Simulation summary

Li2MgS4Ti (I-42m) was studied in DFT (PBEsol), where its volume equals 20.9 Å³/atom.
Ir5Ni3 (I-4m2) (-0.8% biaxial strain in the (001) plane) was studied in DFT (r2SCAN), where its strain normal to the (001) plane equals 0.840 %.
Within DFT (r2SCAN), CuV3 (Cmmm) is found to have a bulk modulus of 185 GPa.
CoAg7 (Fm-3m) was studied in rVV10 (remark: not the ground state), where its magnetic moment equals 0.23 μB/atom.
Within DFT (PBEsol), O6Sc2SrZr (P4/mmm) is found to have a volume of 12.5 Å³/atom.
Within GLLB-SC, NaSrHgBi (F-43m) is found to have a hole mass (harmonic mean over directions) of 0.279 m_e.
Within DFT (r2SCAN), BiCsSe2 (R-3m) is found to have an elastic constant C33 of 63.27 GPa, an elastic constant C44 of 22.26 GPa, a Poisson's ratio (Hill average) of 0.264, a longitudinal speed of sound in a polycrystal of 3.157 km/s, a transverse speed of sound in a polycrystal of 1.788 km/s and an elastic Debye temperature of 182.2 K.
C2NbZr2 (Immm) was studied in DFT (r2SCAN), where its density equals 6.746 g/cm³, its mean distance to the nearest neighbour equals 2.237 Å, its lattice constant a equals 3.215 Å, its lattice constant b equals 4.772 Å, its lattice constant c equals 9.604 Å and its mean distance from the Nb site to its 4 nearest neighbours equals 2.240 Å.
CaSnC2O6 (R-3) was studied in GW (G0W0 from HSE06), where its calculated smallest direct gap equals 6.046 eV.
BrCdCl2Rb (P4/mmm) (uniaxial strain ∥ [001]: -1%) was studied in DFT (LDA), where its hole mass (harmonic mean over directions) equals 0.509 m_e.
Within DFT (PBEsol), MoO8Ta3 (I4/mmm) is found to have a calculated band gap of 0.00 eV.
HgInSbSe (R3m) was studied in WC, where its bulk modulus equals 48 GPa.
Within hybrid DFT (HSE06), Co3Cu6TiZr2 (Fmmm) is found to have a calculated band gap of 0.00 eV.
SnTi5 (Cmmm) was studied in SOGGA11, where its volume equals 18.8 Å³/atom.
AlGaIn2P4 (R3m) ((0001) biaxial strain, ε∥ = +1.6%, ε⊥ = 0) was studied in LAK, where its hole mass (harmonic mean over directions) equals 0.289 m_e.
Hg4Mg3Se2Te5 (R3m) (uniaxial strain ∥ [0001]: +1.6%) was studied in BEEF-vdW, where its volume equals 34.7 Å³/atom.